DFT results

GGA-PBEsol predicts that CsO (Immm, No. 71) (+2% biaxial strain in the (100) plane) has a longest Cs bond length in the first coordination shell of 3.159 angstrom and an out-of-plane strain normal to (100) of -1.600 %.